Computed values

r²SCAN+rVV10 run on hydroxylated α-cristobalite SiO2(101) (single silanols, 4.9 OH/nm²), band of the bend of CH bonded to two C (mixed with the motion of the slab's own bonds; the 7th highest in wavenumber of 7 such; one mode per cell) at the reacting site after the step O-H* + SiPh(OMe)3 → O-SiPh(OMe)2* + MeOH, 1.6 nm² surface cell (remark: the product may have lower forms; less sure, as it couples to atoms that were held) finished: weight of the assigned motion in the band = 61 %
harmonic transition-state theory on rev-vdW-DF2 run on reaction Ti(N(CH3)2)2N* + H* → Ti(N(CH3)2)N* + HN(CH3)2* on N/Ti-terminated TiN(100) (remark: this method missed its lab check on barriers; the saddle is only one stage's, and another may be higher; DFT didn't follow the whole path) finished: log10 of the site-normalized forward rate constant in s⁻¹ at unit coverages, 200 °C = -3.2, log10 of the site-normalized forward rate constant in s⁻¹ at unit coverages, 300 °C = -0.3, log10 of the site-normalized forward rate constant in s⁻¹ at unit coverages, 400 °C = 1.8, log10 k_b (s⁻¹ per site, unit coverages) at 300 °C = 8.7
transition-state theory on optB88-vdW//r²SCAN+rVV10 run on Ru (0001), bare, reaction Ru(chd)(CO)3 → Ru(chd)(CO)2* + CO* (Ru(chd)(CO)3 = tricarbonyl(1,3-cyclohexadiene)ruthenium) at a full inhibitor layer of ethanol (bound by EtOH → C2H5O* + ½ H2; 5.7 per nm²), less one molecule per cell,, cell footprint 1.57 nm², gas pressure set to 10 Pa (remark: not checked against measurements; from a constrained structure, not a true saddle; the inhibitors move aside, over an unknown barrier; the rate leaves out the wait in a deeper state, so may be far too fast; the top may be a constrained point on the way into the layer; with estimated vibrations) finished: log10 of the net turnover frequency in s⁻¹ at 150 °C, neglecting competing reactions = -8.2, log10 of the net turnover frequency in s⁻¹ at 250 °C, neglecting competing reactions = -7.3, log10 of the net turnover frequency in s⁻¹ at 350 °C, neglecting competing reactions = -6.7
r2SCAN meta-GGA run on O-site vacancy in a low-density amorphous InGaZnO4 model (5.24 g/cm³), mean over O[1In+2Ga] environments (remark: a learned potential made the glass; not checked against measurements) finished: energy relative to the average O site, charge +2 = 0.28 eV